1. SnGePCl (space group Pmn21), 2D sheet, 2 layers: rev-vdW-DF2 mean distance to the closest neighbouring atom 2.525 Å, distance between the outermost atomic planes 18.96 Å, mean layer spacing 10.56 Å